* (10-1) Pr2Cu7Al3 surface [P2/m]: r2SCAN E_surf 1.38 J m-2
* LiCdBO3 [P-1]: HSE06 calculated lowest direct bandgap 4.23 eV
* Mg3Ga2P4 [C2/c]: r2SCAN+rVV10 calculated VBM–CBM gap 1.01 eV
* YCu2Sn2 [P4/nmm]: r2SCAN, for the best-conducting or the mean polarisation (remark: above a zero of ε1 at 1.54 eV that is too damped to count) lowest plasmon excitation energy (polarization-averaged or polarized along the best-conducting direction) 13.50 eV
* Ti3C2N [P-3m1], spin-orbit: if heavy: r2SCAN logarithmic average phonon frequency ω_log in r2SCAN, including any spin-orbit correction 45.8 meV, λ⟨ω²⟩ (r2SCAN, with any SOC correction) 945 meV², B_c(0 K) 0 mT
* FeCo4Ga [C2/m]: r2SCAN shear elastic modulus 86 GPa, Young's modulus E 222 GPa
* Cd4Ta2O9 [P-3c1], temperature: 300, mass of: Cd, mass: 65.4: Boltzmann equation in r2SCAN, with Cd's mass set to 65.4 average lattice thermal conductivity at 300 K (BTE, r2SCAN) with the atomic mass of one element changed 3.93 W m⁻¹ K⁻¹, maximum directional κ_L at 300 K from the r2SCAN phonon Boltzmann transport equation with one element's mass modified 4.14 W m⁻¹ K⁻¹, lowest directional κ_L at 300 K (r2SCAN, phonon BTE, mass of one element altered) 3.83 W m⁻¹ K⁻¹, κ_L,max/κ_L,min at 300 K (r²SCAN, BTE, mass of one element modified) 1.08, direction-averaged κ_L at 300 K without isotope scattering (r2SCAN phonon BTE, modified atomic mass for one element) 3.98 W m⁻¹ K⁻¹, mean fractional linewidth ⟨Γ/ω⟩ at T = 300 K from the phonon BTE (r2SCAN, one element assigned a different mass) 3.27 %
* KSH (potassium sulfhydrate) [P21/m]: r2SCAN K_0 16 GPa
* Bi12TiO20 [I23], gap: HSE06, wavelength: 633, thickness: 500: HSE06 (with r2SCAN's spin-orbit coupling added) calculated fundamental gap including spin–orbit effects 3.24 eV, calculated direct–fundamental bandgap difference ΔE_g with spin-orbit coupling (SOC) 0.28 eV [experiment: band gap = 3.1 eV (sillenite, single crystal)]
* MgZrO3 (magnesium zirconium trioxide) [R3c]: evGW0 from r2SCAN minimum direct band gap (evGW0) 7.56 eV
* CaCdSeS [P3m1], temperature: 300: HSE06 lattice thermal conductivity along the c axis at 300 K (BTE, HSE06) 2.06 W m⁻¹ K⁻¹
* cubic sodium wolframate: HSE06 calculated VBM–CBM gap 6.76 eV
* Ba2Ag2HfSe5 [C2/m]: DD-RSH-CAM with spin-orbit coupling calculated energy by which the lowest direct gap exceeds the band gap with the DD-RSH-CAM functional 0.43 eV
* HgGa4Sb4Te [R3m]: HSE06 calculated lowest direct bandgap 0.47 eV
* Zr2Ti2N3 [C2/m]: r2SCAN+DMFT at 600 K with no U on the anions ratio of DMFT to DFT optical spectral weight up to 0.5 eV 103 %, daylight transmittance at a film thickness of 10 nm from dynamical mean-field theory 25.1 %, DMFT solar absorptance of a flat metal surface 43 %, α_DMFT(λ = 633 nm) 59.0 per μm, DMFT-calculated reflectivity R at λ = 633 nm 52 %, PM-phase bandgap E_g in the DMFT calculation of optical spectra 0.0 eV
* HfNb2C3 [P-3m1]: linear response in PBEsol λ_e-ph 0.58